First-principles data

DFT (LDA) run on AgRh3Pt5 (space group Fmm2, no. 42) finished: mean density of states in a window of roughly ±0.4 eV centred on E_F = 1.621 states/eV per atom
DFT-r2SCAN run on Mo5WSi2 (space group P-4m2) finished: mean density of states in a window of roughly ±0.4 eV centred on E_F = 0.452 states/eV per atom, Hill-averaged shear modulus G_H = 143.1 GPa, Young's modulus (Voigt–Reuss–Hill average) = 364.8 GPa, ΔH_mix relative to Mo3Si (Pm-3n) and W3Si (Pm-3n) = -1.191 meV per atom, Poisson's ratio (Hill) = 0.275, polycrystalline longitudinal elastic wave velocity v_l = 6.714 km s⁻¹
DFT-r2SCAN run on TiMo3Se3Te5 (space group P1, no. 1), neutral antisite Ti on the Mo sublattice (next to 1 Se and 5 Te), 24-atom simulation cell finished: mean density of states in a window of roughly ±0.4 eV centred on E_F = 0.585 states/eV per atom
DFT-r2SCAN run on ScNiZn4 (space group Pmma, no. 51), Hf on the Sc site, 1-in-4 replacement finished: mean density of states in a window of roughly ±0.4 eV centred on E_F = 0.443 states/eV per atom
LAK run on PtPd3P (space group C2/m, no. 12) finished: mean density of states in a window of roughly ±0.4 eV centred on E_F = 0.430 states/eV per atom
BEEF-vdW run on GeSb3Se6 (space group P1, no. 1) finished: mean density of states in a window of roughly ±0.4 eV centred on E_F = 0.416 states/eV per atom
DFT-PBEsol run on In2BPAs2 (space group Imm2, no. 44) finished: mean density of states in a window of roughly ±0.4 eV centred on E_F = 0.123 states/eV per atom
rev-vdW-DF2 run on Ca2Pt4Zn3Ga (space group P-4m2, no. 115), neutral antisite Ga on the Pt sublattice (site 1 of 3), 30-atom simulation cell finished: mean density of states in a window of roughly ±0.4 eV centred on E_F = 0.387 states/eV per atom
MGGAC run on ZrTiSi (space group P4/nmm, no. 129), neutral antisite Zr on the Ti sublattice, 24-atom simulation cell finished: mean density of states in a window of roughly ±0.4 eV centred on E_F = 0.726 states/eV per atom
DFT-PBEsol run on Ag3Cu2Al3 (space group P3m1, no. 156), neutral antisite Cu on the Al sublattice (next to 3 Ag and 9 Al), 32-atom simulation cell finished: mean density of states in a window of roughly ±0.4 eV centred on E_F = 0.306 states/eV per atom
DFT-r2SCAN run on Pd5InSe (space group P4/mmm, no. 123), Sn on the In site, 1-in-4 replacement finished: mean density of states in a window of roughly ±0.4 eV centred on E_F = 0.442 states/eV per atom
HSE12 run on MnPd7 (space group Fm-3m, no. 225), neutral Pd vacancy (next to 12 Pd), 32-atom simulation cell (remark: not the ground state) finished: mean density of states in a window of roughly ±0.4 eV centred on E_F = 0.363 states/eV per atom, degree of spin polarisation around E_F = -64.65 %, maximum site-projected spin moment = 4.567 μ_B